{"formula": "amorphous phase of Ta2O5", "case": "one triplet O2 molecule", "xc": "r2SCAN on r2SCAN+rVV10 geometries", "remark": "not checked against measurements; a learned potential made the glass; the search can miss sites where the gas takes an electron or reacts", "solution energy at the lowest site (from the free gas, negative if bound, median over 5 cells) [eV]": 0.28}
{"formula": "amorphous phase of GeSe", "case": "one He atom", "xc": "PBE0-D3(BJ) on r2SCAN+rVV10 geometries", "remark": "not checked against measurements; a learned potential made the glass", "solution energy at the lowest site (from the free gas, negative if bound, median over 5 cells) [eV]": 0.05}
{"formula": "amorphous phase of WO3", "case": "one N2 molecule", "xc": "PBE0-D3(BJ) on r2SCAN+rVV10 geometries", "remark": "not checked against measurements; a learned potential made the glass; its cells are open ones, with large voids; in some cells counted from a lower form of the glass", "solution energy at the lowest site (from the free gas, negative if bound, median over 3 cells) [eV]": -0.31}
{"formula": "amorphous phase of GeO2", "case": "one NH3 molecule", "xc": "r2SCAN on r2SCAN+rVV10 geometries", "remark": "not checked against measurements; a learned potential made the glass", "solution energy at the lowest site (from the free gas, negative if bound, median over 5 cells) [eV]": -1.14}
{"formula": "amorphous La2Si2O7", "case": "one H2 molecule", "xc": "r2SCAN on r2SCAN+rVV10 geometries", "remark": "not checked against measurements; a learned potential made the glass", "solution energy at the lowest site (from the free gas, negative if bound, median over 5 cells) [eV]": 0.03}
{"formula": "amorphous phase of As2Se3", "case": "one HF molecule", "xc": "PBE0-D3(BJ) on r2SCAN+rVV10 geometries", "remark": "not checked against measurements; a learned potential made the glass", "solution energy at the lowest site (from the free gas, negative if bound, median over 5 cells) [eV]": -0.45}
{"formula": "amorphous phase of GeS2", "case": "one triplet O2 molecule", "xc": "PBE0-D3(BJ) on r2SCAN+rVV10 geometries", "remark": "not checked against measurements; a learned potential made the glass; the search can miss sites where the gas takes an electron or reacts", "solution energy at the lowest site (from the free gas, negative if bound, median over 5 cells) [eV]": -0.17}
{"formula": "amorphous phase of Y2Si2O7", "case": "one H2O molecule", "xc": "PBE0-D3(BJ) on r2SCAN+rVV10 geometries", "remark": "not checked against measurements; a learned potential made the glass; for the intact gas, which may also react with the glass", "solution energy at the lowest site (from the free gas, negative if bound, median over 5 cells) [eV]": -1.12}
{"formula": "amorphous phase of LaAlO3", "case": "one Ar atom", "xc": "r2SCAN+rVV10", "remark": "not checked against measurements; a learned potential made the glass; in some cells counted from a lower form of the glass, or a structure isn't fully relaxed", "solution energy at the lowest site (from the free gas, negative if bound, median over 5 cells) [eV]": 0.80, "solution energy at the lowest site with zero-point energy (from the free gas, negative if bound, median over 5 cells) [eV]": 0.83}